Simulation summary

Calculations on the second transition state in the aqueous cleavage of the Si-O bond of Si(OSiH3)(OH)2-OSiH3 (a cluster model of SiO2) by HO2⁻ (keeping its O-O bond) (3 further explicit waters, etchant at 1 mol/L, associative path; at this point: Si-O breaks) with ωB97M-V/SMD//B3LYP-D4 yield a Wiberg bond order (WBO) of the silicon–oxygen bond to the leaving group of 0.20, an IAO-derived charge of the silicon center of 1.89 e and an IAO charge on the leaving O of -1.02 e.
With ωB97M-V/SMD//B3LYP-D4, we obtain for the intermediate in the aqueous cleavage of the Si-O bond of SiH2(SiH3)-OH (a cluster model of silicon) by F⁻ (3 further explicit waters, etchant at 1 mol/L, associative path; at this point: adduct) a Wiberg bond order (WBO) of the silicon–oxygen bond to the leaving group of 0.52, an IAO-derived charge of the silicon center of 0.92 e, an IAO charge on the leaving O of -0.92 e and a WBI(Si–F, new bond) of 0.35.